First-principles data

Formula  System  Method  Remark  Result
(101) surface of α-cristobalite SiO2 with 4.9 Q³ silanols/nm²  band of the wag of CH2 bonded to two C (mixed with the C-C stretch of CH2 bonded to two C; C-C stretch of CH bonded to two C and Ir; the lower in wavenumber of 2 such; one mode per cell) at the reacting site after the step O-H* + Ir(MeCp)(chd) → O-Ir(chd)* + MeCpH (chd = 1,3-cyclohexadiene), 1.6 nm² cell  r2SCAN+rVV10  such values missed their lab check in r2SCAN+rVV10; the product may have lower forms  harmonic normal-mode frequency 1282 cm⁻¹
β-Si3N4(0001) with 6.0 NH2 and 6.0 NH per nm²  band of the N-H stretch of hydrogen-bonded NH bonded to two Si (one mode per cell) at the reacting site after the step Ru(chd)(CO)3 → Ru(chd)(CO)2* + CO (chd = 1,3-cyclohexadiene), 1.5 nm² cell  GGA-PBEsol  such values missed their lab check in r2SCAN+rVV10; the product may have lower forms  harmonic normal-mode frequency 3343 cm⁻¹
bare buckled-dimer Si(100)-p(2×2) surface  band of the antisymmetric C-H stretch of CH3 bonded to N (mixed with the C-H stretch of CH3 bonded to N; the lower in wavenumber of 2 such; 2 modes per cell) at the reacting site after the step HfCp(NMe2)3 → Hf(C5H5)(NMe2)2* + NMe2*, 1.2 nm² cell  GGA-PBEsol  the product may have lower forms  intensity-weighted harmonic frequency ΣI_iω_i/ΣI_i 2916 cm⁻¹